Computed values

Crystal & Space group & Method & Net moment [μB/atom] \\
\hline
trigonal K1 O6 Th2 Y1 & P-3m1 & DFT (r2SCAN) & 0.00 \\
Ir4Zn2GaSi & R-3m & DFT (r2SCAN) & 0.00 \\
cubic P6 Si7 Zn3 & I-43m & DFT (r2SCAN) & 0.00 \\
orthorhombic ordered Mg$_{0.5}$Cd$_{0.5}$S & Pna2$_{1}$ & hybrid DFT (HSE06) & 0.00 \\